Calculated properties

With HISS, we obtain for an Au dopant on a Cu site (AuCu) in Zr4CuAs (space group #124) (1 out of 4) a density of electronic states g(E) within roughly 0.4 eV on either side of the Fermi level of 0.638 states/eV per atom.

With r2SCAN+D3(BJ), we obtain for a Ti dopant on a Se site (TiSe) (site 3 of 3) in ZrSe3 (space group #11) (1 out of 24) a density of electronic states g(E) within roughly 0.4 eV on either side of the Fermi level of 0.205 states/eV per atom, a spin polarization ratio near the Fermi energy of 10.37 %, a total magnetic moment per cell of 1.993 μB and a largest local magnetic moment (spin contribution) of 1.104 μB.

Calculations on a C dopant on a N site (CN) (site 1 of 2) in Ti4GeN3 (space group #194) (C doping level: 16.7%) with MGGAC yield a density of electronic states g(E) within roughly 0.4 eV on either side of the Fermi level of 0.405 states/eV per atom.

With WC, we obtain for TiAlIr2Co8 (space group P-4m2) a density of electronic states g(E) within roughly 0.4 eV on either side of the Fermi level of 1.260 states/eV per atom, a spin polarization ratio near the Fermi energy of -56.71 % and a largest local magnetic moment (spin contribution) of 1.572 μB.

With vdW-DF2, we obtain for Nb2Co3Cu (space group #40) a density of electronic states g(E) within roughly 0.4 eV on either side of the Fermi level of 1.557 states/eV per atom, a spin polarization ratio near the Fermi energy of -4.98 % and a largest local magnetic moment (spin contribution) of 0.480 μB.

Calculations on Mn4AlGa3Ge4 (space group #107) with r2SCAN yield a density of electronic states g(E) within roughly 0.4 eV on either side of the Fermi level of 0.412 states/eV per atom, a spin polarization ratio near the Fermi energy of 23.19 %, a largest local magnetic moment (spin contribution) of 2.758 μB, a ΔH_mix relative to MnGaGe (P4/nmm) and MnAlGe (P4/nmm) of 8.609 meV per atom, an isotropic Poisson ratio (VRH) of 0.056 and an aggregate compressional wave velocity VP of 4.330 km/s.

With rev-vdW-DF2, we obtain for a Hf dopant on a Ti site (HfTi) in TiIrGe (space group #190) (1 out of 12) a density of electronic states g(E) within roughly 0.4 eV on either side of the Fermi level of 0.445 states/eV per atom.

Calculations on a neutral Y interstitial (Y_i) in YZrAs (space group #139) (30-atom host supercell) with vdW-DF3-opt2 yield a density of electronic states g(E) within roughly 0.4 eV on either side of the Fermi level of 0.753 states/eV per atom.